1. C54 TiGe2 (100), 5.1 Å film: DFT (LDA) density of states N(E) averaged over approximately EF ± 0.2 eV 0.509 states/eV per atom
2. Si3CGe2 (P3m1): DFT-PBE density of states N(E) averaged over approximately EF ± 0.2 eV 0.133 states/eV per atom
3. monoclinic SnZrSe4 (#10): DFT (LDA) density of states N(E) averaged over approximately EF ± 0.2 eV 0.258 states/eV per atom
4. CdAgLi2, (100) slab, about 11 Å thick ({110} on the underlying cubic axes), with Mg for the outermost Ag: DFT-PBEsol (remark: doubtful) density of states N(E) averaged over approximately EF ± 0.2 eV 0.406 states/eV per atom
5. orthorhombic NiCoSi2 (010) (#26), 17.5 Å film: DFT-PBE density of states N(E) averaged over approximately EF ± 0.2 eV 0.437 states/eV per atom
6. tetragonal VTaN (100) (#129), 6.1 Å film: DFT-r2SCAN density of states N(E) averaged over approximately EF ± 0.2 eV 0.475 states/eV per atom, spin polarization ratio near the Fermi energy 34.60 %, maximum site-projected spin moment 1.561 Bohr magnetons
7. monoclinic Cu5Ni (100) (#12), 18.4 Å film: DFT-PBEsol density of states N(E) averaged over approximately EF ± 0.2 eV 0.477 states/eV per atom
8. rock-salt TiN (110) (#225), 9.0 Å film: DFT-PBE density of states N(E) averaged over approximately EF ± 0.2 eV 0.409 states/eV per atom
9. Ta2WCN2 (Amm2), (010) surface, 4.4 Å film: vdW-DF density of states N(E) averaged over approximately EF ± 0.2 eV 0.875 states/eV per atom
10. tetragonal CuO (101) (#131), 10.3 Å film: DFT-PBE density of states N(E) averaged over approximately EF ± 0.2 eV 0.621 states/eV per atom
11. MnP-type PtSi (010), 3.6 Å film: optB88-vdW density of states N(E) averaged over approximately EF ± 0.2 eV 0.579 states/eV per atom
12. Zr2CSi (Pmc21): DFT-r2SCAN density of states N(E) averaged over approximately EF ± 0.2 eV 0.232 states/eV per atom
13. PtPdAuIn (Pmm2), (110) surface, 7.1 Å film: DFT-PBE density of states N(E) averaged over approximately EF ± 0.2 eV 0.345 states/eV per atom
14. hexagonal close-packed Sr (10-10), 7.2 Å film: DFT-PBE density of states N(E) averaged over approximately EF ± 0.2 eV 1.409 states/eV per atom
15. TiS2 (P-3m1), sheet, 5 layers: rVV10 density of states N(E) averaged over approximately EF ± 0.2 eV 0.165 states/eV per atom
16. monoclinic In2Au3Sb (010) (#12), 10.5 Å film: DFT-PBEsol (remark: doubtful) density of states N(E) averaged over approximately EF ± 0.2 eV 0.372 states/eV per atom
17. hexagonal MoTaC2 (11-20) (#187), 8.9 Å film: DFT-PBEsol density of states N(E) averaged over approximately EF ± 0.2 eV 0.561 states/eV per atom
18. PtPdSi2 (Pmn21), (100) surface, 3.5 Å film: DFT-PBE density of states N(E) averaged over approximately EF ± 0.2 eV 0.637 states/eV per atom
19. Heusler SnCo2V (110), 4.2 Å film: DFT (LDA) density of states N(E) averaged over approximately EF ± 0.2 eV 1.331 states/eV per atom, maximum site-projected spin moment 0.000 Bohr magnetons
20. purple plague (AuAl2) (Fm-3m), (111) surface, 3.5 Å film: WC density of states N(E) averaged over approximately EF ± 0.2 eV 0.390 states/eV per atom
21. fcc Pd (110), 13.9 Å film: DFT (LDA) density of states N(E) averaged over approximately EF ± 0.2 eV 2.381 states/eV per atom
22. cubic Mn3Ge (111) (#221), 4.1 Å film: DFT-PBE density of states N(E) averaged over approximately EF ± 0.2 eV 0.917 states/eV per atom, spin polarization ratio near the Fermi energy 28.81 %, maximum site-projected spin moment 0.945 Bohr magnetons
23. trigonal Zr2HfN3 (10-10) (#164), 8.3 Å film: DFT-PBEsol density of states N(E) averaged over approximately EF ± 0.2 eV 0.508 states/eV per atom
24. ordered Mg0.75Cd0.25, (111) slab, about 8 Å thick, with Ag for the outermost Cd: revPBE (remark: doubtful) density of states N(E) averaged over approximately EF ± 0.2 eV 0.490 states/eV per atom